Computed values

lithium metaarsenate (C2/c, no. 15) | DFT (r2SCAN) | net magnetization: 0.00 μ_B/atom
delafossite AgO2Rh | DFT (r2SCAN) | net magnetization: 0.00 μ_B/atom
PSr (P-62m, no. 189) | DFT-PBE | net magnetization: 0.00 μ_B/atom
Na2MnRuO4 (C2/m) | r²SCAN+U (remark: the magnetic order is undecided) | net magnetization: 0.38 μ_B/atom
C2CaO6Zn (R32, no. 155) | DFT (r2SCAN) | net magnetization: 0.00 μ_B/atom
Ho3In2Mg3Pd (P-62m, no. 189) | DFT (r2SCAN) (remark: 4f moments left out) | net magnetization: 0.00 μ_B/atom
delafossite AgN2Ta | r²SCAN+rVV10 | net magnetization: 0.00 μ_B/atom
La3Mn2N5 (Immm) | DFT (r2SCAN) | net magnetization: 0.00 μ_B/atom
NbVOCl5 (Cc) | DFT-PBE | net magnetization: 0.38 μ_B/atom
CuHfMg (P4/nmm, no. 129) | DFT-PBE | net magnetization: 0.00 μ_B/atom
KNi4Te4 (I4/mmm, no. 139) | r²SCAN+rVV10 | net magnetization: 0.00 μ_B/atom
Al2SbTm5 (Fmmm, no. 69) | DFT (r2SCAN) (remark: 4f moments left out) | net magnetization: 0.11 μ_B/atom
AlHfPt (P6_3/mmc, no. 194) | DFT (r2SCAN) (remark: the magnetic order is undecided) | net magnetization: 0.07 μ_B/atom
Ni21Ga2B6 (Fm-3m) | DFT (r2SCAN) (remark: the magnetic order is undecided) | net magnetization: 0.07 μ_B/atom
ordered Ba0.5Sr0.5As (P2_12_12_1, no. 19) | DFT-PBE | net magnetization: 0.00 μ_B/atom
GdIrSi (Pnma) | DFT (r2SCAN) | net magnetization: 2.40 μ_B/atom